DFT results

When an O atom (bonded to 1 In, 1 Ga and 2 Zn; 2.94 Å from the defect) at interstitial H (charge +1; as a hydroxyl; nearest metals Zn at 2.5 Å, Zn at 2.5 Å, In at 2.8 Å, Zn at 3.4 Å and In at 3.5 Å) in low-density non-crystalline InGaZnO4 (mass density 5.53 g/cm³) is calculated with r²SCAN (remark: such values missed their lab check; a learned potential made the glass), the ¹⁷O C_Q is -2.53 MHz and the ηQ is 0.42.